Simulation summary

## Mg4PdPtSi2 (P-6m2)
r2SCAN results
imaginary part of the interband dielectric function at 0.5 eV: 17
imaginary part of the interband dielectric function at 0.75 eV: 11
imaginary part of the interband dielectric function at 1 eV: 6.1
imaginary part of the interband dielectric function at 1.25 eV: 6.4
imaginary part of the interband dielectric function at 1.5 eV: 9.9
imaginary part of the interband dielectric function at 2 eV: 20

## Ir<sub>6</sub>TiZr<sub>5</sub> (C2/m)
r2SCAN results
imaginary part of the interband dielectric function at 3 eV: 19
imaginary part of the interband dielectric function at 5 eV: 16

## Al<sub>3</sub>Cu<sub>12</sub>Ge (P4/mmm)
r2SCAN results
imaginary part of the interband dielectric function at 0.5 eV: 68
imaginary part of the interband dielectric function at 0.75 eV: 24
imaginary part of the interband dielectric function at 1 eV: 13
imaginary part of the interband dielectric function at 1.25 eV: 8.2
imaginary part of the interband dielectric function at 1.5 eV: 7.3
imaginary part of the interband dielectric function at 2 eV: 5.0

## Sr2Mg4Au3In (P-4m2)
r2SCAN results
imaginary part of the interband dielectric function at 3 eV: 3.9
imaginary part of the interband dielectric function at 5 eV: 4.4